Computed values

Within r²SCAN+D3(BJ)+SOC, the (10-10) surface of Ti3Pd3Ge2Si (space group P-62m) (11.3 Å film) (remark: doubtful: it includes the strain energy of another functional's geometry) is found to have a surface energy σ of 2.52 J/m2.
Within r²SCAN, a (11-20)-oriented CoPtNiAl surface (space group R3m) (t_film = 8.1 Å) (remark: doubtful: it includes the strain energy of another functional's geometry) is found to have a surface energy σ of 1.61 J/m2.
a (100)-oriented Cd5HgTe6 surface (space group C2) (t_film = 13.8 Å) was studied in GGA-PBEsol, where its surface energy σ equals 0.29 J/m2.
a (010)-oriented CdHgSeTe surface (space group Pmc2_1) (t_film = 7.7 Å) was studied in LDA (remark: doubtful: it includes the strain energy of another functional's geometry), where its surface energy σ equals 0.29 J/m2.
Within HSE12s, a (100)-oriented YIr2GaSi surface (space group P4/nmm) (t_film = 8.1 Å) (remark: doubtful: it includes the strain energy of another functional's geometry) is found to have a surface energy σ of 1.84 J/m2.
a (001)-oriented CdGa2GeO6 surface (space group C2/c) (t_film = 7.9 Å) was studied in vdW-DF2 (remark: doubtful: it includes the strain energy of another functional's geometry), where its surface energy σ equals 1.02 J/m2.
Within LDA, a (10-10)-oriented SrPtZn surface (space group P-62m) (t_film = 12.5 Å) (remark: doubtful: it includes the strain energy of another functional's geometry) is found to have a surface energy σ of 0.97 J/m2.
Within GGA-PBEsol, a (010)-oriented Y6C2PS3 surface (space group C2/m) (t_film = 11.3 Å) is found to have a surface energy σ of 1.92 J/m2.
Within r²SCAN, a (010)-oriented Cd5SSeTe3 surface (space group Cm) (t_film = 4.4 Å) is found to have a surface energy σ of 0.25 J/m2.
a (100)-oriented ScMn2Al5 surface (space group I4/mmm) (t_film = 9.8 Å) was studied in HSE06 (remark: doubtful: it includes the strain energy of another functional's geometry), where its surface energy σ equals 1.44 J/m2.
a (110)-oriented LaYInGa surface (space group F-43m) (t_film = 10.5 Å) was studied in r²SCAN, where its surface energy σ equals 0.92 J/m2.
Within rigid-ion Morse (force field), a (010)-oriented ZrO2 surface (space group C2/m) (t_film = 10.4 Å) is found to have a surface energy σ of 2.40 J/m2. When ZrO2 (monoclinic, P21/c) is measured, the mean surface energy is 2.9 J/m² (surface enthalpy, hydrated surface, averaged over facets, calorimetry on nanoparticles).